DFT results

When HfTiSi4 (F222) is calculated with PET-MAD-S 1.6 (machine-learned potential), the formation enthalpy is -0.48 eV atom⁻¹.
We ran DFT (PBEsol) on Au3 Co1 Th2 (P-6m2) and found that its formation enthalpy is -0.45 eV atom⁻¹.